DFT results

PET-OMat-S (machine-learned potential) gives Pd6 Sb2 Sn1 in P-62m a frequency of the lowest Γ-point optical mode (negative values denote imaginary frequencies) of 42.47 1/cm.
MACE-MPA-0 (machine-learned potential) gives Al5 Fe4 Ni1 in P4/mmm a frequency of the lowest Γ-point optical mode (negative values denote imaginary frequencies) of 104.3 1/cm.
PET-MAD-S 1.6 (machine-learned potential) gives H1 In1 K1 in R-3m a frequency of the lowest Γ-point optical mode (negative values denote imaginary frequencies) of 99.25 1/cm.
GGA-PBEsol gives Al3 Ga2 Pt1 Sc3 in P-62m a frequency of the lowest Γ-point optical mode (negative values denote imaginary frequencies) of 115.8 1/cm.
GGA-PBEsol gives Ge6 Ni6 V1 in P6/mmm a frequency of the lowest Γ-point optical mode (negative values denote imaginary frequencies) of -61.78 1/cm.
Stillinger-Weber (force field) gives Hg2 S3 Te1 Zn2 in P3m1 a frequency of the lowest Γ-point optical mode (negative values denote imaginary frequencies) of 35.05 1/cm.
GGA-PBEsol gives La2CoPtO6 in P21/c a frequency of the lowest Γ-point optical mode (negative values denote imaginary frequencies) of 78.03 1/cm.
PET-OMat-S (machine-learned potential) predicts that Au9 Ti1 in C2/m has a frequency of the lowest Γ-point optical mode (negative values denote imaginary frequencies) of 35.26 1/cm.
rVV10 gives O2 Sc2 Sn1 in I4/mmm a frequency of the lowest Γ-point optical mode (negative values denote imaginary frequencies) of 57.96 1/cm.
EAM (force field) predicts that Zr2TiAu in P4/mmm has a frequency of the lowest Γ-point optical mode (negative values denote imaginary frequencies) of 69.85 1/cm.
GGA-PBEsol predicts that F4 Mn1 Zn1 in P2$_{1}$/c (remark: not the ground state) has a frequency of the lowest Γ-point optical mode (negative values denote imaginary frequencies) of 57.09 1/cm.
GGA-PBEsol gives Ni4 Pd1 in I4/m a frequency of the lowest Γ-point optical mode (negative values denote imaginary frequencies) of 173.2 1/cm.
MACE-MPA-0 (machine-learned potential) predicts that Co2 Ni2 Ru3 in Cm has a frequency of the lowest Γ-point optical mode (negative values denote imaginary frequencies) of 115.4 1/cm.
GGA-PBEsol predicts that Ga2 In2 Mg7 in C2/m has a frequency of the lowest Γ-point optical mode (negative values denote imaginary frequencies) of 24.11 1/cm.
GGA-PBEsol gives Nb2V3Fe in P63/mmc a frequency of the lowest Γ-point optical mode (negative values denote imaginary frequencies) of 116.2 1/cm.
SevenNet-l3i5 (machine-learned potential) gives Au2 Ga1 Sc1 Zn2 in P-3m1 a frequency of the lowest Γ-point optical mode (negative values denote imaginary frequencies) of 37.89 1/cm.